## monoclinic HfO2, Si_Hf-W_Hf complex, charge +1, spin 1/2, about C1 symmetry, nucleus: O with 1 W at 1.99 Å and 2 Hf at 2.10 to 2.14 Å, 1.99 Å from the atom with the most spin
PBEsol on HSE06 geometries results
isotropic ¹⁷O hyperfine coupling a: 2.94 MHz
axial ¹⁷O hyperfine coupling b (A∥ = a + 2b): -5.31 MHz
quadrupole coupling eQVzz/h of ¹⁷O: -2.37 MHz
net spin on the atom (in its Voronoi cell): 0.045 electrons

## amorphous Al2O3 on an amorphous In3GaZn2O8 substrate, O atom (bonded to 3 Al at 1.77 to 1.97 Å; 2.8 Å from the defect's centre; 2.6 Å into the amorphous Al2O3 from the interface) at an O vacancy (charge 0; 4.2 Å into the amorphous Al2O3 from the interface) in a stack
r²SCAN ΔSCF on HSE06 geometries results
remark: atoms' shifts narrowly missed their lab check; one small model of the interface
core-level O 1s binding-energy shift (relative to the mean line inside the amorphous Al2O3 without the defect): 0.05 eV

## wurtzite AlN in P63mc, Ca on Al's site next to Y on Al's site, charge +1, spin 1, about Cs symmetry, nucleus: N with 4 Al at 1.85 to 1.90 Å, 2.79 Å from the atom with the most spin, mean of 2 alike
r²SCAN on HSE06 geometries results
remark: in a test radical the isotropic part was over 25% off the all-electron value
isotropic ¹⁴N hyperfine coupling a: 2.57 MHz
axial ¹⁴N hyperfine coupling b (A∥ = a + 2b): 1.99 MHz

## Ge (Fd-3m) with Cd on 0.781% of the Ge sites (3.4×10²⁰ cm⁻³), periodic array of neutral dopants, at the undoped r2SCAN lattice, no spin-orbit coupling, conduction band edge taken at L
r2SCAN results
remark: not checked against measurements
shift on doping of the lowest level into which the valence band edge splits: -0.369 eV
spectral weight of the lowest level into which the valence band edge splits: 24 %
shift on doping of the second-lowest level into which the valence band edge splits: 0.195 eV
spectral weight of the second-lowest level into which the valence band edge splits: 75 %

## tetragonal AlGaSb2 in P-4m2, N_i, ordered structure, atoms exchanged with the bulk elements
rev-vdW-DF2 with HSE06 band edges results
remark: a lower state may be missing; not checked against measurements
formation energy with Fermi level in mid gap: 1.20 eV
most stable charge with Fermi level in mid gap: 0.00 e

## trigonal NV2 in P-31m, bound F–vacancy pair, with the vacancy on the V site,, F with 3 V and 1 N neighbors
r2SCAN results
remark: not checked against measurements
binding energy of interstitial F to the vacancy (positive if they attract, without zero-point energy): 1.92 eV
binding energy of interstitial F to the vacancy (positive if they attract, with zero-point energy): 1.91 eV

## dissociation of CH3* into CH2* and H* on the Si-terminated NbSi2(10-12) surface precovered with 11.7 Si atoms/nm², 1.53 nm² surface supercell
optB88-vdW//rev-vdW-DF2 results
remark: not checked against measurements; the layer has a lower arrangement that the search missed
reaction energy (each species adsorbed separately): -0.05 eV

## Ge in Fd-3m, ordered alloy with Be on 1 of 16 Ge sites, neutral Ge15Be cell of symmetry R3m, in tension along [111], other stresses relaxed
r2SCAN results
transverse strain (perpendicular to the load and to [1-10], at 15% tensile strain): -2.2 %
transverse strain (perpendicular to the load and to [1-10], at 17.5% tensile strain): -2.3 %
transverse strain (perpendicular to the load and to [1-10], at 20% tensile strain): -2.5 %
transverse strain (perpendicular to the load and to [1-10], at 21.1% tensile strain): -2.4 %
transverse strain (perpendicular to the load and to [1-10], at 22.5% tensile strain): -2.4 %
transverse strain (perpendicular to the load and to [1-10], at 25% tensile strain): -0.1 %

## Cl interstitial in low-density amorphous InGaZnO4 (5.53 g/cm³), averaged over sites
DD-PBE0 results
remark: a learned potential made the glass; not checked against measurements; a lower hop is often missed; one hop doesn't show how mobile it is
lowest single-hop barrier (charge -1, Cl moves to another place): 1.02 eV

## surface reaction CH3CH(CH3)OH_ads → CH3CH(CH2)OH_ads + H_ads on Ru(0001) with 4.9 × 10¹⁴ cm⁻² of preadsorbed C2H5, 1.02 nm² surface supercell
r²SCAN+rVV10//rev-vdW-DF2 results
remark: the same calculation in rev-vdW-DF2 missed its lab check on clean surfaces' barriers; the layer has a lower arrangement that the search missed; the search may have missed a lower arrangement of the layer; any barrier to entering the layer is left out
energy of the transition state relative to the gas-phase reactant: 0.07 eV

## diamond cubic Si in Fd-3m, As_Si-Ni_i complex, spin magnetic moments of 0 and 1 μB in charge states +1 and 0, respectively
r2SCAN results
remark: the pair isn't bound at some charges; depends on the cell's size
mass-weighted displacement ΔQ between the charge states (+1/0): 0.56 amu^½ Å
largest displacement of an atom between the charge states (+1/0): 0.06 Å

## a-SiC:H (42 at.% H, Si40C44H60), reaction Si-C + CH3OH → Si-OCH3 + H-C of one molecule with one Si-C bond, low-product bond of 1.89 Å, the attacked Si in 4-fold C coordination, the leaving C linked to 1 H and 3 Si at 84°, 113° and 116° to the bond
r²SCAN+rVV10 results
remark: this method missed its lab check on reaction energies; the glass is a bond-switching model
free energy of reaction (each gas at 1 bar, 25 °C): -1.09 eV
free energy of reaction (each gas at 1 bar, 400 °C): -0.37 eV
free energy of reaction (each gas at 1 bar, 900 °C): 0.54 eV

## hydroxylated anatase TiO2(001), with 4.7 terminal OH per nm², surface O atom (bonded to H and 2 Ti, and to Ti of the adsorbate; 1.2 Å below the adsorbate-free surface's top heavy atom) beside the adsorbed product of the step O-Ti(OEt)3* + H2O → O-Ti(OH)(OEt)2* + EtOH (earlier: Ti(OEt)4 monomer binds at O-H and loses OEt as EtOH), coverage 0.78 per nm²
r²SCAN ΔSCF on r²SCAN+rVV10 geometries results
remark: its lab check passed, but had no case like this; the real surface's full reconstruction is left out; the product may have lower forms
core-level O 1s binding energy (from the vacuum level of the adsorbate-free surface, calibrated to one measured line): 536.98 eV
core-level O 1s binding-energy shift (relative to the substrate's own line): 1.33 eV
initial-state part of the O 1s shift (relative to the substrate's own line): 0.19 eV
final-state (screening) part of the O 1s shift (relative to the substrate's own line): 1.14 eV

## cubic SrTiO3 (Pm-3m) with a 3.7% Mo fraction on the Ti sublattice (6.2×10²⁰ cm⁻³), periodic array of neutral dopants, at the undoped r2SCAN lattice, site symmetry 4/mmm, no spin-orbit coupling
r2SCAN results
remark: not checked against measurements; another form is close in energy, and other methods may prefer it; its carriers are neither clearly free nor bound
computed mean energy of the majority-spin Mo d level in the gap (above the valence band edge): 2.06 eV
computed bottom of the majority-spin Mo d level in the gap (above the valence band edge): 1.83 eV
computed top of the majority-spin Mo d level in the gap (above the valence band edge): 2.45 eV
filling of the majority-spin Mo d level in the gap: 71 %
share on Mo of the majority-spin Mo d level in the gap: 51 %

## a single Bi adatom at an A step (with a square microfacet) of Ag(111)
transition-state theory on PBEsol with r²SCAN+rVV10's prefactor results
remark: the same calculation in r2SCAN+rVV10 missed its lab check on barriers; the prefactor is assumed, and may be tenfold off; only a scale, as the barrier is under 3 kT
rate per path of descending the step by exchange (250 °C): 9.9e+10 s⁻¹
rate per path of descending the step by exchange (400 °C): 1.8e+11 s⁻¹

## hexagonal CSi in P63mc, lithium interstitial at an a-type edge dislocation threading along [0001], 4H stacking, [0001] line with b = 1/3⟨11-20⟩, glide on (1-100), lowest-energy reconstruction found for the core, single defect per 10.1 Å length of dislocation
HSE06 on r²SCAN geometries results
remark: not checked against measurements
most stable charge state (at the core, Fermi level at mid-gap): -1 e
most stable charge state (in the bulk, Fermi level at mid-gap): 1 e
transition level above the bulk valence band (+1/-1, at the core): 1.38 eV